DFT results

Q: What does r2SCAN give for Hf4Mo [C2/m, no. 12]?
A: The mean interatomic distance between molybdenum and its 8 nearest neighbouring atoms is 2.896 Å.

Task: estimate the PBEsol result for Ti4CrMoCo2 [Pmma, no. 51] ((2+2) SL).
Answer: mean interatomic distance between molybdenum and its 8 nearest neighbouring atoms 2.631 Å

Q: What does r2SCAN give for Hf8VMo [P2_1/m, no. 11] ((2+2) SL)?
A: The mean interatomic distance between molybdenum and its 8 nearest neighbouring atoms is 2.899 Å and the mean interatomic distance between vanadium and its 8 nearest neighbouring atoms is 2.919 Å.